* WMo$_{2}$S$_{4}$Te$_{2}$ (space group Cm, monoclinic): HISS+SOC theoretical energy gap 1.34 eV
* lead tin telluride Pb$_{4}$SnTe$_{5}$ (space group I4/mmm, tetragonal), (100) surface, 9.1 Å thin film: HSE03 theoretical energy gap 0.98 eV [expt.: Pb0.8Sn0.2Te (alloy, Fm-3m): band gap 0.21 eV (300 K, p-type, near-surface region, from extrapolation of capacitance curve, electrolyte capacitance-voltage)]
* Ag$_{2}$GaBS$_{4}$ (space group C2, monoclinic): DFT-HSE06 hole effective mass (harmonic mean over directions) 0.809 m₀
* Ni4Ag3In3 (space group P-3m1), neutral C interstitial, 30-atom cell: DFT-r2SCAN maximum change in position of a host atom 2.529 Å
* mercury phosphide HgP$_{2}$ (space group P4$_{3}$2$_{1}$2, tetragonal), (001) surface, 14.7 Å thin film: DFT (LDA) ionization energy 4.87 eV
* CdHg7S4Se4 (space group Pm): DFT-r2SCAN a-axis lattice constant 7.413 Å, lattice constant b 4.275 Å, cell length c 14.18 Å
* barium copper silicide Ba$_{3}$Cu$_{2}$Si$_{4}$ (space group C2/m, monoclinic), neutral Si-on-Cu antisite, periodic cell with 27 atoms: DFT-HSE06 density of electronic states g(E) within roughly 0.4 eV on either side of the Fermi level 0.351 states/eV per atom
* SrCa2V2O8 (space group C2/m): HSE06+BSE binding energy of the lowest zero-momentum exciton 1.823 eV, first bright exciton energy E$_{X}$ 3.973 eV, refractive index at λ = 589 nm from the Bethe–Salpeter equation 2.025
* Sn$_{3}$O$_{4}$ (tritin tetraoxide) (space group P2$_{1}$/c, monoclinic), Br replacing O (site 1 of 2), 1 in every 16 substituted: r2SCAN+D3(BJ) a-axis lattice constant 8.138 Å, lattice constant b 4.989 Å, cell length c 5.894 Å, ⟨d⟩ from the doped site to its 3 NNs 2.703 Å, ΔV/V (per-atom volumes) 4.715 %
* (100) SrCo$_{2}$GeP surface (space group I4mm, tetragonal), 3.8 Å thin film: DFT-HSE06 density of electronic states g(E) within roughly 0.2 eV on either side of the Fermi level 0.431 states/eV per atom
* (100) intermetallic PdZn$_{3}$ surface (space group I4/mmm, tetragonal), 9.2 Å thin film: DFT (LDA) density of electronic states g(E) within roughly 0.2 eV on either side of the Fermi level 0.316 states/eV per atom
* (10-10) intermetallic HfCuZn surface (space group P-62m, hexagonal), 11.7 Å thin film: r2SCAN+SOC (remark: doubtful: it includes the strain energy of another functional's geometry) surface formation energy 2.35 J/m^2